Compound	Case	Theory	Remark	Result
charge-compensated Tb-doped tetragonal HfO2 (P42/nmc) with Tb on 18.8% of cation sites and vacancies on 4.69% of O sites	zero stress, one Hf26Tb6O61 special quasirandom structure (SQS)	r²SCAN+rVV10	the tetragonal cell is distorted, and is tetragonal only on average; nearer to cubic than to tetragonal	effective coordination number of Tb 7.4; mean bond length of Tb 2.347 Å; effective coordination number of Hf 6.7; mean bond length of Hf 2.135 Å; effective coordination number of O 3.5; mean bond length of O 2.159 Å
antipolar orthorhombic (Pbca) ZrO2 with Tb on 18.8% of the cation sites and compensating vacancies on 4.69% of the O sites	stress-free, one quasi-random Zr26Tb6O61 cell	r²SCAN+rVV10	the antipolar phase is strongly distorted; a more distorted form of the stress-free antipolar phase is lower	effective coordination number of Tb 6.8; mean bond length of Tb 2.321 Å; effective coordination number of Zr 6.6; mean bond length of Zr 2.144 Å; effective coordination number of O 3.4; mean bond length of O 2.166 Å